DFT results

At the HSE06-D3//r²SCAN+rVV10 level, hexafluoroacetylacetone (enol) adsorbed on 4H-SiC(0001), with one OH on each top Si atom (associative (non-dissociative) adsorption at 1.02 nm⁻²) (remark: not checked against measurements; an idealized termination) shows an E_ads (negative for stable adsorption) of -0.53 eV. According to HSE06-D3//r²SCAN+rVV10, MeNH2 adsorbed on hydroxylated monoclinic ZrO2(-111), with 4.5 bridging OH per nm² (associative (non-dissociative) adsorption at 0.75 nm⁻²) (remark: not checked against measurements; a bond of the surface opens) has an E_ads (negative for stable adsorption) of -1.45 eV. According to r²SCAN+rVV10, MoOCl4 adsorbed on amorphous HfO2 with 6.7 OH per nm² (coverage 0.84 per nm², intact) (remark: not checked against measurements; one small patch, and a learned potential made the glass; at best metastable, as a reacted form is lower in r2SCAN+rVV10; a bond of the surface opens) has an E_ads (negative for stable adsorption) of -2.17 eV. According to r²SCAN+rVV10//rev-vdW-DF2, CH3C(CH2)OH adsorbed on Rh(111) (remark: the same calculation in rev-vdW-DF2 missed its lab check; the slab's lower magnetic state isn't used) has an adsorption energy (negative values indicate binding) of -1.64 eV and a formation energy E_f with respect to gaseous CH4, H2O and H2 of 2.08 eV. At the r²SCAN+rVV10 level, Si2Cl6 adsorbed on bare NiAl(110) (coverage 1.08 per nm², intact) (remark: this method missed its lab check; at best metastable, as a reacted form is lower in r2SCAN+rVV10) shows an E_ads (negative for stable adsorption) of -0.49 eV. According to r²SCAN+rVV10//rev-vdW-DF2, AlCl adsorbed on Al-terminated θ-CuAl2(001) precovered with 15.7 Al per nm² (lateral cell area: 1.46 nm²) (remark: the same calculation in rev-vdW-DF2 missed its lab check on clean surfaces; the surface itself rearranges; an adsorbed state may be short-lived) has an adsorption energy (negative values indicate binding) of -2.29 eV and a change in adsorption energy relative to the clean surface (positive = weaker binding) of -0.30 eV. According to HSE06-D3//r²SCAN+rVV10, HBr adsorbate on a bare β-Si3N4(0001) slab (associative (non-dissociative) adsorption at 0.67 nm⁻²) (remark: not checked against measurements; the surface is metastable, as it has a lower form; at best metastable, as a reacted form is lower in r2SCAN+rVV10) has an E_ads (negative for stable adsorption) of -0.95 eV. According to RPBE-D3//r²SCAN+rVV10, Ga(NMe2)3 adsorbed on bare β-Ga2O3(010) (associative (non-dissociative) adsorption at 0.73 nm⁻²) (remark: not checked against measurements; counts from the monomer, though the vapour can be largely dimers; the surface is metastable, as it has a lower form; at best metastable, as a reacted form is lower in r2SCAN+rVV10) has an E_ads (negative for stable adsorption) of -4.07 eV. According to RPBE-D3//r²SCAN+rVV10, SiMe2(NMe2)2 adsorbed on a free sheet of graphene (coverage 0.77 per nm², intact) (remark: not checked against measurements) has an E_ads (negative for stable adsorption) of -0.53 eV. At the RPBE//rev-vdW-DF2 level, Al(CH3)3 on RuAl(100) with Al termination and an Ru precoverage of 22.3 per nm² (lateral cell area: 1.07 nm²) (remark: the same calculation in rev-vdW-DF2 missed its lab check on clean surfaces; the program warned about an electronic state; an adsorbed state may be short-lived; it may split as it lands; the layer is metastable) shows an adsorption energy (negative values indicate binding) of -2.07 eV and a change in adsorption energy relative to the clean surface (positive = weaker binding) of -1.52 eV. At the r²SCAN+rVV10 level, atomic Cl adsorbed on fluorinated wurtzite ZnO(0001), with 5.6 bridging F per nm² (coverage 0.92 per nm²) (remark: not checked against measurements; a self-trapped state could be lower; the gap nearly closes, so it's sensitive to the cell and method; the slab has an unscreened polarization field; a bond of the surface opens) shows an E_ads (negative for stable adsorption) of -1.97 eV and an energy of adsorption from half an isolated Cl2 molecule of -0.66 eV. According to RPBE-D3//r²SCAN+rVV10, HCHO adsorbed on hydroxylated anatase TiO2(001), with 4.7 terminal OH per nm² (coverage 0.78 per nm², intact) (remark: not checked against measurements; the real surface's reconstruction is left out; at best metastable, as a reacted form is lower in r2SCAN+rVV10) has an E_ads (negative for stable adsorption) of -0.49 eV. At the RPBE//rev-vdW-DF2 level, CH3CHCH2 adsorbed on Si-terminated C49-TiSi2(021) (axes a < c < b) (remark: the same calculation in rev-vdW-DF2 missed its lab check) shows an adsorption energy (negative values indicate binding) of -0.30 eV and a formation energy relative to CH4(g) and H2(g) of 2.74 eV. According to rev-vdW-DF2, Hf(NMe2)4 adsorbed on TiN(111), with a full layer of O in the places of the next N (associative (non-dissociative) adsorption at 0.68 nm⁻²) (remark: not checked against measurements; an idealized termination; a bond of the surface opens) has an E_ads (negative for stable adsorption) of -1.70 eV. At the rev-vdW-DF2//r²SCAN+rVV10 level, Ru(EtCp)2 adsorbed on amorphous Si2N2O with 1.7 NH2, 3.4 OH and 3.4 NH per nm² (associative (non-dissociative) adsorption at 0.85 nm⁻²) (remark: not checked against measurements; one small patch, and a learned potential made the glass; the surface is metastable, as it has a lower form) shows an E_ads (negative for stable adsorption) of -0.76 eV. According to rev-vdW-DF2//r²SCAN+rVV10, MeSH adsorbed on amorphous SiO2 with 4.1 OH per nm² (coverage 0.69 per nm², intact) (remark: the same calculation in r2SCAN+rVV10 missed its lab check; one small patch, and a learned potential made the glass; the surface is metastable, as it has a lower form) has an E_ads (negative for stable adsorption) of -0.64 eV.